Computed values

With r2SCAN, we obtain for Cu3AuIn (space group Imma) an imaginary part of the dielectric constant due to interband transitions at 3 eV of 8.6 and an imaginary part of the dielectric constant due to interband transitions at 5 eV of 5.2.
Calculations on Cu15Al4Ge (space group P4/mmm) with r2SCAN yield an imaginary part of the dielectric constant due to interband transitions at 3 eV of 11 and an imaginary part of the dielectric constant due to interband transitions at 5 eV of 6.8.